Simulation summary

crystal & symmetry & case & theory & avg. NN distance r$_{NN}$ [angstrom] & film thickness t from the outermost nuclear positions [angstrom] & shortest interatomic contact [angstrom] \\
\hline
Ti2WSi6 & C222 & (001) surface, 12.9 Å film & PBEsol & 2.545 & 10.88 & 2.517 \\
B20 CoGe(0 0 1) slab & - & film 9.3 angstroms in thickness & PBE & 2.366 & 7.903 & 2.325 \\
Cs₂PdI₆(100) surface & I4/mmm & t_film = 13.3 Å & r2SCAN & 2.977 & 12.78 & 2.655 \\
orthorhombic KCdCl$_{3}$(0 1 0) slab & Pnma & film 8.1 angstroms in thickness & PBE & 2.613 & 7.356 & 2.416 \\
monoclinic Li$_{2}$GaAlO$_{4}$(0 1 0) slab & C2/m & film 7.2 angstroms in thickness & PBE & 1.907 & 5.904 & 1.758 \\
δ-WN(11$\bar{2}$0) slab & - & film 5.7 angstroms in thickness & PBE & 2.110 & 4.139 & 2.090 \\
ZrPtSi2 & Pmn21 & (100) surface, 6.1 Å film & PBE & 2.554 & 4.360 & 2.453 \\
TiNbRu2 & P4/mmm & (110) surface, 4.3 Å film & PBEsol & 2.545 & 2.226 & 2.536 \\
orthorhombic TiNiSi & Pnma & (100) surface, 12.2 Å film & PBEsol & 2.360 & 11.84 & 2.215 \\
Mn$_{2}$AlB$_{2}$ MAB phase(1 0 0) slab & Cmmm & film 10.1 angstroms in thickness & PBEsol & 1.995 & 8.723 & 1.738 \\
rhombohedral WTi$_{3}$C$_{4}$(11$\bar{2}$0) slab & R$\bar{3}$m & film 7.7 angstroms in thickness & PBE & 2.075 & 6.238 & 2.003 \\
MoSi2-type Hf2Cu & I4/mmm & (001) surface, 5.5 Å film & PBEsol & 2.712 & 3.122 & 2.712 \\